NaMg2Cd2P3 (R-3m); r2SCAN0; volume per atom: 22.0 Å3/atom
orthorhombic Nb8Al (Fmmm); PBEsol (remark: without LO-TO splitting); maximum zone-center phonon frequency (no LO-TO splitting): 290 cm-1
Ga3AlPAs3 (Pmm2); r2SCAN+D3(BJ); one-third of the trace of the high-frequency dielectric tensor: 10.12; zero-frequency electronic refractive index (directional average): 3.181
Sn3TeSe5 (R3), on the lattice of Pt3TeSe5; rVV10; frequency of the lowest Γ-point optical mode (negative values denote imaginary frequencies): 65.49 cm-1